| compound | symmetry | system | functional | volume per atom [Å³/atom] |
|---|---|---|---|---|
| In2TeS | Fmmm | -0.8% uniaxial strain along [001] | DFT (r2SCAN) | 30.0 |
| PbK2GeO4 | C2 | - | DFT-PBEsol | 17.6 |